SevenNet-0 (machine-learned potential) predicts that TaIr5 in Cmmm, #65 has a formation energy from the elements of -0.43 eV per atom. When AgGaS2 (I-42d) is measured, the formation enthalpy is -302.8 kJ/mol (298 K, EMF). r2SCAN meta-GGA predicts that tetragonal AgGaS2 has a formation energy from the elements of -0.64 eV per atom.